Computed values

LDA predicts that the (110) surface of Ni (space group Fm-3m) (3.7 Å film) has a magnetic moment per atom of 0.73 μ_B/atom. PBE predicts that the (010) surface plane of Cd3SSeTe (space group #44) (4.4 Å thick film) has a surface energy of 0.20 J m⁻². r2SCAN gives ZrCoNiSi2 (space group I-4m2) a near-Fermi-level density of states (DOS, window half-width ≈ 0.4 eV) of 0.430 states/eV per atom, a spin polarisation near the Fermi level of 5.01 % and a highest spin moment of any atom of 0.892 μ_B. PBE gives the (110) surface plane of CuHf (space group #221) (11.3 Å thick film) (remark: doubtful: it includes the strain energy of another functional's geometry) a surface energy of 1.75 J m⁻². Measurements on GaP (F-43m) find an ionisation energy of 6 eV (approximate). HSE06@PBE predicts that the (10-10) surface plane of wurtzite GaP (13.4 Å thick film) has an IP of 5.67 eV. LAK gives a film, in (110) orientation, of AlAs (roughly 8 angstroms thick) a CBM depth below vacuum of 3.87 eV. PBEsol predicts that MgCdZnTe3 (space group P63mc) has a Θ_D (elastic) of 179.4 K. WC gives the (010) surface plane of ordered Zr0.5Ti0.5O2 (space group #11) (5.4 Å thick film) a CBM depth below vacuum of 3.78 eV. PBE gives the (100) surface of tetragonal WSi2 (space group I4/mmm) (8.1 Å film) a surface energy of 2.66 J m⁻². rSCAN gives a neutral Al-on-As antisite (next to 4 Ga) in AlGa2As2Sb (space group #156) (vs. pure elements, 24 atoms/cell) (remark: doubtful: it includes the strain energy of another functional's geometry) an E_f of 2.16 eV. PBEsol gives ordered Mg0.75Zn0.25Se (space group #215) an ε_s of 8.0. PBE gives CoNiSi4 (space group #166) a volume of 13.0 Å³/atom. As measured, TiO2 (rutile, P42/mnm) has an electron affinity of 4 eV (single crystal, vacuum-reduced n-type, derived using Au work function 4.9 eV, Au Schottky barrier height). PBEsol predicts that the (100) surface plane of rutile TiO2 (space group #136) (4.6 Å thick film) has a CBM depth below vacuum of 4.74 eV. PET-OMat-S (machine-learned potential) gives the (11-20) surface plane of Ca2N (space group #166) (5.3 Å thick film) a surface energy of 0.74 J m⁻². PBE+D3(BJ) predicts that ReMoS2Se2 (space group #8) has a formation enthalpy of -0.55 eV/atom. PBE gives ordered Zr0.25Hf0.5Ti0.25O2 (space group #2) a mass density of 7.035 g/cm³, a nearest-neighbor distance averaged over all atoms of 2.030 Å, a unit cell dimension a of 4.824 Å, a cell length b of 5.761 Å, a unit cell dimension c of 5.761 Å and a mean bond length at the Ti site for 6-fold coordination of 2.004 Å.